## amorphous Ga-Zn oxide (Ga:Zn = 5:1), O atom (bonded to 3 Ga; 2.83 Å from the defect) at interstitial H (charge +1; as a hydroxyl; nearest metals Ga at 2.4 Å, Ga at 2.4 Å, Ga at 2.8 Å, Zn at 2.9 Å and Ga at 3.0 Å)
LAK on r²SCAN geometries results
remark: such values missed their lab check; a learned potential made the glass
NQCC C_Q for ¹⁷O: 5.46 MHz

## amorphous mixed oxide of indium, gallium and zinc in the atomic proportions 1:4:1, O atom (bonded to 2 Ga and 1 Zn; 2.53 Å from the defect) at an O vacancy holding two H (charge +2; as one H on metal and a hydroxyl; the missing O was bonded to 2 Ga and 1 Zn; nearest metals Ga at 1.8 Å, Ga at 1.9 Å, Zn at 2.6 Å, Ga at 2.9 Å and Ga at 3.7 Å)
r2SCAN results
remark: such values missed their lab check; a learned potential made the glass
NQCC C_Q for ¹⁷O: 5.39 MHz
η (EFG): 0.40